* (001) monoclinic Zr$_5$Te$_8$ surface in C2/m, terminated by Te over 2 Te and, on the other side, terminated by Te over 2 Zr: r2SCAN+rVV10 average surface energy 0.79 J m⁻², mean tensile surface stress τ (in-plane average) -0.2 N/m
* Ba2YbCu3O7 in Pmmm, (001) surface, ending in Cu over 2 O and, on the other side, ending in Ba over O: r2SCAN average surface energy 0.75 J m⁻², mean tensile surface stress τ (in-plane average) 1.7 N/m
* (100) tetragonal La$_2$Pt$_4$CuSi$_3$ surface in P$\bar{4}$m2, terminated by LaPt$_2$CuSi over LaPt$_2$Si$_2$ and, on the other side, terminated by LaPt$_2$Si$_2$ over LaPt$_2$CuSi: r2SCAN average surface energy 1.32 J m⁻², mean tensile surface stress τ (in-plane average) 1.6 N/m
* (11$\bar{2}$1) hexagonal dinickel silicide surface in P$\bar{6}$2m, terminated by 2 Si over 2 Ni and, on the other side, terminated by Si over Ni: r2SCAN average surface energy 1.93 J m⁻², mean tensile surface stress τ (in-plane average) 2.6 N/m
* (111) cubic HfNiIrAl surface in F$\bar{4}$3m, terminated by a half-occupied layer of Ni over Hf and, on the other side, terminated by a half-occupied layer of Ni over Al: r2SCAN average surface energy 2.06 J m⁻², mean tensile surface stress τ (in-plane average) 2.6 N/m
* MnCuSb in F-43m, (111) surface, ending in Mn over Cu and, on the other side, ending in Sb over Cu: r2SCAN average surface energy 1.04 J m⁻², mean tensile surface stress τ (in-plane average) 1.2 N/m
* Er5Mg24 in I-43m, (211) surface, ending in Mg over 2 Mg and, on the other side, ending in Mg over 2 Mg and 2 Mg: r2SCAN average surface energy 0.93 J m⁻², mean tensile surface stress τ (in-plane average) 0.7 N/m
* (101) tetragonal LaRuSi$_3$ surface in I4mm, terminated by a half-occupied layer of La over Si: r2SCAN average surface energy 1.51 J m⁻², mean tensile surface stress τ (in-plane average) 1.8 N/m
* (10$\bar{1}$1) hexagonal cadmium sulfide surface in P6$_3$mc, terminated by S over Cd and Cd and, on the other side, terminated by Cd over S and S: r2SCAN+rVV10 average surface energy 0.80 J m⁻², mean tensile surface stress τ (in-plane average) 0.1 N/m
* Na11Li5Ba14N6 in F-43m, (100) surface, ending in Ba over N and, on the other side, ending in 2 Na over 2 Li, Ba, 4 Na and 2 Li: r2SCAN average surface energy 0.28 J m⁻², mean tensile surface stress τ (in-plane average) 0.1 N/m
* (001) orthorhombic ordered TiGe$_{0.5}$Si$_{1.5}$ surface in Pmmn, terminated by Si over Ti and, on the other side, terminated by Ge over Ti: r2SCAN average surface energy 1.44 J m⁻², mean tensile surface stress τ (in-plane average) 2.0 N/m
* (110) cubic Ti$_3$Cu$_3$O surface in Fd$\bar{3}$m, terminated by a half-occupied layer of Cu over 2 Ti and, on the other side, terminated by a half-occupied layer of Cu over Ti$_2$Cu$_3$O: r2SCAN average surface energy 1.99 J m⁻², mean tensile surface stress τ (in-plane average) 1.5 N/m